DFT results

* TiMnRhGe (F-43m, no. 216), (001) plane strained biaxially by -0.8%: hybrid DFT (HSE06) lowest optical phonon at the zone centre (negative if imaginary) 222.7 cm⁻¹
* CaMg5Se6 (C2/m, no. 12), (100) plane strained biaxially by -0.5%: SevenNet-l3i5+D3(BJ) (machine-learned potential) energy relative to the unstrained cell 0.386 meV/atom, mean in-plane stress, positive in tension -0.602 GPa